Computed values

dried amorphous SiO2, with strained, exposed Si and 1.4 free OH per nm², reaction O-H* + SiMe3(NMe2) → O-SiMe3* + HNMe2 (first ligand exchange), lateral cell area of 1.45 nm² | ωB97M-V//r²SCAN+rVV10 with a CCSD(T) cluster correction (remark: r2SCAN+rVV10 missed its lab check on barriers; a more strongly bound state lies off this path; one patch of a glass that a learned potential made) | barrier height referenced to the adsorbed state 0.55 eV | max(E_j − E_i) over all states i and later states j of the reaction path, including the desorbed state 0.55 eV
dimerized Si(100)-(2×1) surface saturated with one H atom per dimer atom, reaction PCl3 → PCl2* + Cl* (opening one of the surface's Si-Si bonds), slab cell with a surface area of 1.18 nm² | r²SCAN+rVV10 (remark: this method missed its lab check on barriers) | surface reaction barrier starting from the adsorbed state 1.48 eV | ΔE‡ relative to the separated reactants 1.16 eV